Simulation summary

Task: estimate the HSE06 result for Se on a lattice site paired with Ge on a lattice site in diamond cubic silicon (Fd-3m) (total magnetization (μB): 1 for q = +1, 0 for q = 0) (remark: from an extrapolated curve; such barriers missed their lab check, and real ones can be far lower).
Answer: classical electron capture barrier at charge +1 from the configuration coordinate diagram 0.82 eV

Q: What does HSE06 give for Pd replacing Cd in zinc-blende cadmium telluride (total magnetization (μB): 2 for q = 0, 1 for q = -1) (remark: from an extrapolated curve; such barriers missed their lab check, and real ones can be far lower)?
A: The classical electron capture barrier at charge 0 from the configuration coordinate diagram is 0.40 eV and the ΔE_b for hole capture, q = -1 (classical, from potential energy curves along the configuration coordinate) is 0.44 eV.

Q: What does DD-r2SCAN give for Ta replacing In in zinc-blende indium phosphide (F-43m) (total magnetization (μB): 1 for q = +1, 2 for q = 0) (remark: from an extrapolated curve; such barriers missed their lab check, and real ones can be far lower)?
A: The ΔE_b for hole capture, q = 0 (classical, from potential energy curves along the configuration coordinate) is 1.43 eV.

Task: estimate the HISS result for H at an interstitial site paired with Zn replacing Al in sapphire (aluminum oxide) (total magnetization (μB): 1 for q = -1, 0 for q = -2) (remark: one charge is never the lowest (negative U); the pair isn't bound at some charges; such barriers missed their lab check, and real ones can be far lower).
Answer: classical electron capture barrier at charge -1 from the configuration coordinate diagram 0.20 eV, Marcus barrier height for electron trapping at the defect with charge -1 0.18 eV and E_b (Marcus), hole capture, q = -2 1.47 eV

Task: estimate the HSE06 result for P on a lattice site paired with Bi on a lattice site in diamond-cubic germanium (total magnetization (μB): 1 for q = +1, 0 for q = 0) (remark: one charge is never the lowest (negative U); it has rearranged away from the named sites; one vibration describes it poorly; from an extrapolated curve; such barriers missed their lab check, and real ones can be far lower).
Answer: classical electron capture barrier at charge +1 from the configuration coordinate diagram 0.07 eV, Marcus barrier height for electron trapping at the defect with charge +1 0.00 eV and E_b (Marcus), hole capture, q = 0 0.06 eV

Q: What does HSE06 give for F replacing O paired with C replacing O in alpha-quartz silica (P3₂21) (total magnetization (μB): 0 for q = +1, 1 for q = 0) (remark: such barriers missed their lab check, and real ones can be far lower)?
A: The ΔE_b for hole capture, q = 0 (classical, from potential energy curves along the configuration coordinate) is 0.05 eV and the E_b (Marcus), hole capture, q = 0 is 0.02 eV.

Task: estimate the DD-r2SCAN result for O on N's site next to a vacancy of Ga in wurtzite GaN (P63mc) (net spin 1 μB at charge -1 and 0 μB at charge -2) (remark: such barriers missed their lab check, and real ones can be far lower).
Answer: classical electron capture barrier at charge -1 from the configuration coordinate diagram 0.26 eV, Marcus barrier height for electron trapping at the defect with charge -1 0.32 eV and E_b (Marcus), hole capture, q = -2 0.85 eV

Task: estimate the r²SCAN result for a missing As atom paired with C replacing As in zinc-blende gallium arsenide (total magnetization (μB): 1 for q = +1, 0 for q = 0) (remark: one charge is never the lowest (negative U); one vibration describes it poorly; one charge would lose its carrier to a band; such barriers missed their lab check, and real ones can be far lower).
Answer: classical electron capture barrier at charge +1 from the configuration coordinate diagram 0.35 eV and ΔE_b for hole capture, q = 0 (classical, from potential energy curves along the configuration coordinate) 0.25 eV

Task: estimate the r²SCAN result for C on O's site in HfZrO4 (Pc) (on the O site with 2 Hf + 2 Zr neighbours at a mean 2.19 Å, net spin 1 μB at charge -1 and 0 μB at charge -2) (remark: one charge is never the lowest (negative U); such barriers missed their lab check, and real ones can be far lower).
Answer: classical electron capture barrier at charge -1 from the configuration coordinate diagram 0.44 eV and Marcus barrier height for electron trapping at the defect with charge -1 0.44 eV

Task: estimate the r²SCAN result for Mg replacing Si paired with B replacing C in 4H-silicon carbide (Si_h–C_k site pair, total magnetization 1 μ_B (q = 0) and 0 μ_B (q = -1)) (remark: one charge is never the lowest (negative U); from an extrapolated curve; such barriers missed their lab check, and real ones can be far lower).
Answer: ΔE_b for hole capture, q = -1 (classical, from potential energy curves along the configuration coordinate) 0.10 eV

Task: estimate the HSE06 result for a missing Y atom in cubic yttria (6-coordinate Y site, mean Y–O bond length 2.28 Å, spin-only moments 2 μB (charge +1) and 1 μB (charge 0)) (remark: the carrier moves to other atoms on the way, and a lower barrier may exist; the host also self-traps holes; such barriers missed their lab check, and real ones can be far lower).
Answer: ΔE_b for hole capture, q = 0 (classical, from potential energy curves along the configuration coordinate) 0.00 eV and E_b (Marcus), hole capture, q = 0 0.01 eV

Task: estimate the HISS result for interstitial Ta in β-Si3N4 (P63/m) (net spin 2 μB at charge +1 and 1 μB at charge 0) (remark: such barriers missed their lab check, and real ones can be far lower).
Answer: classical electron capture barrier at charge +1 from the configuration coordinate diagram 1.17 eV and Marcus barrier height for electron trapping at the defect with charge +1 0.87 eV